Calculated properties

Q: What does DFT (LDA) give for a neutral In vacancy (5-fold site) in In2Ga2S3Se3 [Cm] (30-atom cell, from the pure elements) (remark: doubtful: it includes the strain energy of another functional's geometry)?
A: The energy of formation is 2.4 eV.

Q: What does PET-OMat-S (machine-learned potential) give for a neutral Al-site vacancy (site 1 of 3) in orthorhombic Al5PRu6 [Immm] (24-atom cell, from the pure elements)?
A: The energy of formation is 3.4 eV.

Task: estimate the DFT (r2SCAN) result for neutral Zn on the Cd site in orthorhombic CdGeO4Zn [Cmcm] (28-atom cell, from the pure elements).
Answer: energy of formation -0.1 eV

Q: What does r2SCAN+rVV10 give for a neutral Se vacancy (site 2 of 2) in PdNi3Se6 [R3] (30-atom cell, from the pure elements) (remark: doubtful: it includes the strain energy of another functional's geometry)?
A: The energy of formation is 1.5 eV.

Task: estimate the PET-OMat-S (machine-learned potential) result for a neutral In-site vacancy (site 1 of 2) in trigonal Al4AsIn2N5 [P3m1] (48-atom cell, from the pure elements).
Answer: energy of formation 3.3 eV

Task: estimate the hybrid DFT (HSE06) result for the neutral H interstitial in tetragonal Pt2Ta5Ti [P-4m2] (32-atom cell, from the pure elements) (remark: doubtful: it includes the strain energy of another functional's geometry).
Answer: energy of formation 0.2 eV

Task: estimate the WC result for a neutral Se interstitial in CdZn5SeTe5 [Cm] (36-atom cell, from the pure elements) (remark: doubtful: it includes the strain energy of another functional's geometry).
Answer: energy of formation 1.1 eV

Q: What does DFT (r2SCAN) give for a neutral Ca-site vacancy in hexagonal CaGaGeRh3 [P-6m2] (36-atom cell, from the pure elements)?
A: The energy of formation is 4.1 eV.

Q: What does DFT (r2SCAN) give for a neutral Zr vacancy in ZrPd2Si2 [Cmc21] (30-atom cell, from the pure elements)?
A: The energy of formation is 3.3 eV.

Task: estimate the DFT (LDA) result for neutral Sn on the Zn site in orthorhombic Se2SnZn [Pmmn] (32-atom cell, from the pure elements) (remark: doubtful: it includes the strain energy of another functional's geometry).
Answer: energy of formation 0.8 eV

Q: What does DFT-PBEsol give for a neutral Ni-on-Cu antisite in Ru2NiCu [P2/m] (32-atom cell, from the pure elements)?
A: The energy of formation is -0.4 eV.

Task: estimate the hybrid DFT (HSE06) result for the neutral Cu interstitial in triclinic Cd2Te3Zn [P1] (36-atom cell, from the pure elements) (remark: doubtful: it includes the strain energy of another functional's geometry).
Answer: energy of formation 2.0 eV

Task: estimate the DFT (r2SCAN) result for neutral Zn on the Sc site in tetragonal MgSc2Zn [P4/mmm] (32-atom cell, from the pure elements).
Answer: energy of formation 0.6 eV

Task: estimate the r2SCAN+D3(BJ) result for a neutral Cu vacancy (site 1 of 2) in La4Cu3S4O4 [Fmm2] (30-atom cell, from the pure elements).
Answer: energy of formation 0.9 eV

Task: estimate the r2SCAN+D3(BJ) result for neutral Sn on the S site (site 2 of 4) in trigonal Pt2S8SnZr [P-3m1] (36-atom cell, from the pure elements).
Answer: energy of formation 2.2 eV

Q: What does TM give for a neutral Rh-site vacancy in hexagonal N3RhSr3 [P63/m] (28-atom cell, from the pure elements) (remark: doubtful: it includes the strain energy of another functional's geometry)?
A: The energy of formation is 3.6 eV.

Task: estimate the DFT (r2SCAN) result for a neutral F-site vacancy (site 1 of 2) in monoclinic F6Ge2Pb [C2/m] (36-atom cell, from the pure elements).
Answer: energy of formation 4.9 eV

Q: What does SevenNet-l3i5 (machine-learned potential) give for neutral Ti on the Al site in tetragonal AlTi2Zn [P4/mmm] (32-atom cell, from the pure elements)?
A: The energy of formation is 1.1 eV.

Q: What does BEEF-vdW give for a neutral Ru vacancy (next to 8 Al, 1 Ni and 5 Ru) in Ru2NiCuAl2 [P4mm] (24-atom cell, from the pure elements) (remark: doubtful: it includes the strain energy of another functional's geometry)?
A: The energy of formation is 1.2 eV.

Task: estimate the r2SCAN+rVV10 result for neutral interstitial Li in tetragonal CsLiMnTe2 [I-4m2] (45-atom cell, from the pure elements) (remark: not the ground state; doubtful: it includes the strain energy of another functional's geometry).
Answer: energy of formation 0.5 eV

Task: estimate the DFT-PBEsol result for the neutral C interstitial in rhombohedral Cu2Mg4Y [R-3m] (28-atom cell, from the pure elements).
Answer: energy of formation 1.0 eV

Task: estimate the PET-MAD-S 1.6 (machine-learned potential) result for a neutral Se-on-Ga antisite (site 3 of 4) in In4Ga4SeTe7 [Pm] (32-atom cell, from the pure elements) (remark: doubtful: it includes the strain energy of another functional's geometry).
Answer: energy of formation 2.0 eV

Task: estimate the hybrid DFT (HSE06) result for a neutral N interstitial in TiVGe [I4/mmm] (30-atom cell, from the pure elements) (remark: doubtful: it includes the strain energy of another functional's geometry).
Answer: energy of formation -2.2 eV

Q: What does WC give for neutral interstitial O in cubic Ba6HfO8 [Fm-3m] (30-atom cell, from the pure elements) (remark: doubtful: it includes the strain energy of another functional's geometry)?
A: The energy of formation is -0.6 eV.